Calculated properties

We ran WC on Cs3TeO4F in P-43m, cubic and found that its effective mass of electrons is 0.73 m_0. When ordered ZrS1.5Se0.5 in Pm, monoclinic is calculated with r²SCAN0, the computed smallest direct gap is 2.596 eV. When MgPb5ZnTe7 in R3m is calculated with HSE06, the computed electronic band gap is 1.01 eV. We ran PBEsol on B2PAs in Pmc21 (remark: doubtful) and found that its ε(0) is 9.7. We ran PBEsol on LiScSTe in P3m1, trigonal and found that its computed smallest direct gap is 1.231 eV. We ran PBEsol on Mg2CdTeO6 in R3, rhombohedral and found that its volume is 11.5 Å3/atom. When V2MoRh in Fm-3m, cubic is calculated with vdW-DF2, the near-Fermi-level density of states (DOS, window half-width ≈ 0.2 eV) is 1.615 states/eV per atom. When Mg2CdZn2O5 in R3m, rhombohedral is calculated with r²SCAN, the formation enthalpy is -1.99 eV per atom. When Ga4AlN3As2 in Imm2, orthorhombic is calculated with vdW-DF3-opt2, the computed electronic band gap is 0.00 eV. When FeCo2PdN in P4/mmm, tetragonal (+1.12% shear strain between [110] and [001]) is calculated with optB86b-vdW, the magnetic moment is 1.20 μB per atom. When ST12 Ge is calculated with PBEsol, the longitudinal sound velocity vl (polycrystalline) is 4.594 km s⁻¹, the transverse elastic wave velocity in the polycrystal is 2.842 km s⁻¹ and the elastic Debye temperature θD is 341.3 K. Experiment gives Ge (Fd-3m) a longitudinal speed of sound of 5.18 km/s (293 K) and a transverse speed of sound of 3.26 km/s. Experiment gives Ge (diamond structure, Fd-3m) a Debye temperature of 370 K (approximate value). We ran PBEsol on MgZnIn2F6 in Fm-3m, cubic and found that its single-crystal elastic constant C44 is 32.97 GPa, its isotropic Poisson ratio (VRH) is 0.326, its longitudinal sound velocity vl (polycrystalline) is 4.785 km s⁻¹, its transverse elastic wave velocity in the polycrystal is 2.431 km s⁻¹ and its elastic Debye temperature θD is 339.3 K. When Ca2Cu4Se3S in Cm is calculated with PBEsol (remark: doubtful), the ε(0) is 15.0. We ran PBEsol on Ti2TaMoNb2C6 in C2, monoclinic (-1.5% biaxial strain in the (001) plane, other dimensions held) and found that its near-Fermi-level density of states (DOS, window half-width ≈ 0.4 eV) is 0.330 states/eV per atom, its elastic strain energy is 11.45 meV atom⁻¹ and its half-trace of the in-plane stress tensor (compression negative) is -12.09 GPa. We ran r²SCAN+rVV10 on GeBi4Te7 in P-3m1, trigonal (-3% biaxial strain in the (0001) plane) (remark: without LO-TO splitting) and found that its highest-frequency Γ mode without LO–TO splitting is 163 cm⁻¹. When Ba3Sc4O9 in R3, rhombohedral (on the lattice of Ba3Lu4O9) is calculated with PBEsol (remark: without LO-TO splitting), the highest-frequency Γ mode without LO–TO splitting is 608 cm⁻¹.